Calculated properties

HfZr2N [Cmc21, No. 36]; MACE-MPA-0 (machine-learned potential); lowest optical phonon at the zone centre (negative if imaginary) 69.57 cm⁻¹